Calculated properties

PBEsol run on Pb2CGe in R3m finished: average DOS within approximately ±0.2 eV of the Fermi level = 0.273 states/eV per atom, Fermi velocity averaged over the Fermi surface = 5.556 10⁵ m/s
LDA run on Ni2GeSi in P21 finished: average DOS within approximately ±0.2 eV of the Fermi level = 0.351 states/eV per atom
PBEsol+SOC run on zirconium ruthenium tungsten silicide Zr3RuW2Si3, (010) slab, ~12 Å slab cut parallel to the {10-10} planes of the hexagonal parent structure finished: average DOS within approximately ±0.2 eV of the Fermi level = 0.758 states/eV per atom
PBEsol run on tetragonal RhCuAl4 intermetallic in I422, #97, (100) surface, t_film = 5.9 Å (remark: doubtful) finished: average DOS within approximately ±0.2 eV of the Fermi level = 0.433 states/eV per atom